DFT results

Calculations on decohesion between adjacent (0001) planes in AuSn (P6₃/mmc) (structure type: NiAs, bulk layer spacing at the cut: 1.40 Å, terminations of the two faces: Sn/Au) with r²SCAN yield a decohesion stress at 0.15 Å opening without atomic relaxation of 6.27 GPa, a decohesion stress at 0.3 Å opening without atomic relaxation of 9.66 GPa, a decohesion stress at 0.45 Å opening without atomic relaxation of 11.3 GPa, a decohesion stress at 0.6 Å opening without atomic relaxation of 11.8 GPa, a decohesion stress at 0.8 Å opening without atomic relaxation of 11.0 GPa and a decohesion stress at 1.05 Å opening without atomic relaxation of 9.48 GPa. Calculations on cleavage through a sheet of Al on Si sites in the (001) plane of MoSi2 (I4/mmm) (C11b structure, 2.44 Al per nm² or 1 per 4 primitive cells of the plane, neutral cell, cut between atomic planes 1.33 Å apart, with Si outermost on both sides) with r²SCAN yield a decohesion stress at 0.25 Å opening without atomic relaxation of 25.4 GPa, a decohesion stress at 0.45 Å opening without atomic relaxation of 32.5 GPa, a decohesion stress at 0.61 Å opening without atomic relaxation of 33.7 GPa, a decohesion stress at 0.65 Å opening without atomic relaxation of 33.7 GPa, a decohesion stress at 0.9 Å opening without atomic relaxation of 30.9 GPa and a decohesion stress at 1.4 Å opening without atomic relaxation of 19.4 GPa.